First-principles data

When RuPdSi2 [No. 4] is calculated with PBEsol, the volume per atom is 13.1 Å^3/atom.
When the (010) surface plane of monoclinic ZrO2 (10.5 Å film) is calculated with PBE, the electron affinity (EA) is 1.65 eV. When ZrO2 (phase not stated) is measured, the electron affinity is 2.07 eV.
When an atomically thin sheet of CdSbO3 is calculated with PBEsol, the VBM depth below vacuum is 6.16 eV.
When the (11-20) surface plane of SrPbF4 [No. 166] (6.2 Å film) is calculated with PBE (remark: doubtful: it includes the strain energy of another functional's geometry), the surface energy γ is 0.40 J m⁻².
When the (111) surface plane of bcc K (16.6 Å film) is calculated with MACE-MPA-0 (machine-learned potential), the surface energy γ is 0.08 J m⁻². Measurements on K (bcc, Im-3m) find a mean surface energy of 0.149 J/m².
When the (111) surface plane of vacancy-ordered double perovskite Cs2SnCl6 (18.6 Å film) is calculated with revPBE (remark: doubtful: it includes the strain energy of another functional's geometry), the surface energy γ is 0.02 J m⁻².
We ran MACE-MPA-0 (machine-learned potential) on TiIrO4 [No. 65] (remark: without LO-TO splitting) and found that its maximum zone-center phonon frequency (no LO-TO splitting) is 664 cm^-1.
When the (001) surface of TiO2 [Pnma] (18.1 Å film) is calculated with PBEsol, the electron affinity (EA) is 4.00 eV. When TiO2 (phase not stated) is measured, the electron affinity is 4.1 eV.
We ran PBEsol on As substituting for Se (site 1 of 3) in Cd2SSe [P3m1] (1 in 9) (remark: doubtful: the moment doesn't fit the electron count, so bands are partly filled on this k-mesh) and found that its total spin moment per cell is 0.556 μB and its highest spin moment of any atom is 0.121 μB.
We ran r2SCAN on the (010) surface of Sc3InAlN5 [Cm] (4.5 Å film) and found that its theoretical electronic band gap is 2.19 eV.
We ran PBEsol on a neutral vacant Si site (site 3 of 5) in ordered Ge0.1Si0.9 [No. 119] (50-atom cell, Ge-rich) (remark: doubtful: a label or description may not fit the structure that was computed) and found that its formation energy is 3.17 eV.
We ran PBE+D4 on Al4BSb2As3 [No. 44] (remark: doubtful: the gap is so narrow that the bands may be crossed or inverted) and found that its theoretical electronic band gap is 0.09 eV.
When the (111) surface plane of L12 Ni3Fe [No. 221] (6.1 Å film) is calculated with PBE (remark: doubtful), the spin polarization ratio near the Fermi energy is -55.38 %.
We ran PBE on Sn incorporated on the Cu sublattice in LiOs2CuO6 [No. 155] (1 in 4) and found that its DOS near EF (about ±0.4 eV) is 0.613 states/eV per atom.
When the (10-10) surface plane of NiAs-type CrTe (14.0 Å film) is calculated with LDA, the total magnetic moment per atom is 1.78 Bohr magnetons per atom.
We ran PBEsol on Mg4Ge4SN7 [P1] (close pair) (remark: doubtful) and found that its energy of the pair relative to the two isolated defects is -1.187 eV.
When the (11-20) surface plane of SrPbTe2 [No. 166] (9.4 Å film) is calculated with HSE06@PBE, the electron affinity (EA) is 2.83 eV.
When a neutral vacant Zr site in ordered Hf0.5Zr0.5O2 [No. 115] (24-atom cell) is calculated with PBEsol, the total spin moment per cell is 4 μB and the highest spin moment of any atom is 0.691 μB.
We ran PBE on an atomically thin sheet of CdGeBr6 and found that its electron effective mass m* is 1.55 m₀.
When BaSrCuWO6 [I-4] is calculated with SevenNet-0 (machine-learned potential), the modulus of rigidity (Hill average) is 41.99 GPa, the Hill Young's modulus EH is 112.0 GPa, the maximum zone-centre vibrational frequency of the computational cell is 763.0 cm^-1, the ν (Hill average) is 0.334, the longitudinal sound velocity vl (polycrystalline) is 4.923 km/s and the polycrystalline shear wave velocity is 2.458 km/s.
We ran revPBE on a neutral vacant O site (next to 3 Al) in ordered InGa0.5Al0.5O3 [No. 187] (30-atom cell, from the pure elements) (remark: doubtful: it includes the strain energy of another functional's geometry) and found that its formation energy is 5.78 eV.
When the (100) surface plane of ordered Ba0.5Sr0.5F2 [No. 31] (8.0 Å film) is calculated with PBE, the VBM depth below vacuum is 7.00 eV.
We ran LDA on a neutral vacant Zr site in Zr4Co7Si6 [No. 229] (34-atom cell) and found that its DOS near EF (about ±0.4 eV) is 0.502 states/eV per atom.
When ScIn2Al2GaN6 [Cm] is calculated with PW91 (remark: doubtful: it includes the strain energy of another functional's geometry), the E_f is -0.92 eV atom⁻¹.
When Br incorporated on the S sublattice (next to 3 In) in ordered In0.5Ga0.5S0.5Se0.5 [No. 156] (1 in 8) is calculated with revPBE+D3(BJ), the theoretical energy gap between occupied and unoccupied states is 0.000 eV.
We ran HSE06@PBE on W3S5Te [No. 8] and found that its theoretical electronic band gap is 1.30 eV.
When the (110) surface plane of α-Ca (7.8 Å film) is calculated with PBEsol, the theoretical electronic band gap is 0.00 eV. Measurements on bulk Ca (fcc, Fm-3m) find a band gap of 0 eV (a metal, no gap).
We ran r2SCAN on the (11-20) surface plane of ordered In0.5Al0.5N [No. 156] (5.0 Å film) and found that its VBM depth below vacuum is 5.28 eV.
We ran PBE on the (11-20) surface plane of ZnSiN2 [No. 160] (7.7 Å film) and found that its VBM depth below vacuum is 5.53 eV.
We ran mBJ on Sc3AlIn2N6 [C2/m] (remark: doubtful) and found that its electron effective mass m* is 0.69 m₀.
We ran PBE on the (11-20) surface plane of C3Si [No. 160] (8.5 Å film) and found that its work function is 4.92 eV.
We ran PBE+D3(BJ) on ordered InTe0.5Se0.25S0.25 [No. 156] and found that its theoretical energy gap between occupied and unoccupied states is 0.117 eV.